Computed values

We ran DFT-r2SCAN on the Cl_Se defect (next to 2 Pt and 1 Ta) in a sheet of PtTaS2Se2 (25% Cl-doped) and found that its electronic density of states near the Fermi level (within about 0.4 eV) is 0.347 states/eV per atom.
When the Au_Fe defect in Al3Fe2Si (Fd-3m) (1/8 substitution) is calculated with SCAN (remark: doubtful: the cells may be in different spin or electronic states, so their differences needn't come from the stated change), the electronic density of states near the Fermi level (within about 0.4 eV) is 0.455 states/eV per atom and the net spin magnetic moment per cell is 3.29 μ_B.
We ran DFT-HSE06 on the (110) face of PtSr2H6 (Cmce) (5.1 Å thick) and found that its E_surf is 0.57 J/m2.
When Mn substituting for Cu in Cu2ZnSnS4 (I-42m) (25% Mn) is calculated with HSE03 (remark: doubtful: the moment doesn't fit the electron count, so bands are partly filled on this k-mesh), the calculated max. energy gap near EF is 0.514 eV, the calculated energy of the lowest unoccupied state relative to the highest occupied state is 0.000 eV, the net spin magnetic moment per cell is 4.75 μ_B and the max. atomic spin moment ms is 4.405 μ_B.
We ran DFT-HSE06 on PdPtFe3Mn (Pmm2) and found that its magnetic moment is 2.37 Bohr magnetons per atom.
When the (100) surface of KAuO2 (Cmcm) (10.8 Å film) is calculated with DFT-PBEsol, the CBM depth below vacuum is 2.96 eV.
When InPd7Sb2 (I4/mmm) is calculated with PET-MAD-S 1.6 (machine-learned potential), the bulk modulus B0 is 126 GPa.
When the Si_Ge defect in FeMn2GeN (I4/mcm) (1/8 substitution) is calculated with DFT-r2SCAN (remark: doubtful: it relaxed to a cell whose proportions differ from the given one's by over 8%), the electronic density of states near the Fermi level (within about 0.4 eV) is 0.575 states/eV per atom, the spin polarisation of the electronic states near the Fermi level is -58.55 %, the net spin magnetic moment per cell is 73.14 μ_B and the max. atomic spin moment ms is 3.292 μ_B.